Computed values

Compound, Space group, Case, Theory, Remark, WF [eV]
Co3Ni, Pmmn, "(100) surface, 11.9 Å film", r²SCAN+rVV10, -, 5.05
intermetallic Pt2NiAg(110) surface, "P4/mmm, tetragonal", 3.9 Å slab, DFT-r2SCAN, doubtful, 5.12
intermetallic BaSrPdAl(11-20) surface, "R3m, rhombohedral", 6.6 Å slab, v2-sregTM, -, 2.68
Ba2Cd, I4/mmm, "(110) surface, 11.9 Å film", r²SCAN+SOC, -, 2.46
calcium copper gallium germanide CaCu2GaGe, "Imm2, orthorhombic", "(100) facet, 12.0 Å slab", TM, -, 3.52
intermetallic ZrNiAuAl, -, "(10-10) thin film, approximately 11 Å thick", OFR2, -, 3.78
intermetallic BaPt2Zn4, -, "(100) thin film, around 8 Å in thickness, indices relative to the ordered structure's axes, outermost Zn exchanged for Cd", DFT (LDA), -, 3.70
intermetallic La2Sc(10-10) surface, "R32, rhombohedral", 7.1 Å slab, DFT (LDA), -, 2.96